{"formula": "In4P3As", "sg": "Cm", "xc": "DFT-PBE", "mean In-site bond distance (CN = 4) [Å]": 2.605}
{"formula": "InAl3N4", "sg": "Pm", "xc": "DFT-PBE", "mean In-site bond distance (CN = 4) [Å]": 2.129}
{"formula": "LuInO3", "sg": "C2/m", "xc": "DFT-PBE", "mean In-site bond distance (CN = 4) [Å]": 2.173}
{"formula": "GaIn2BN4", "sg": "Cm", "xc": "DFT-PBE", "mean In-site bond distance (CN = 4) [Å]": 2.131}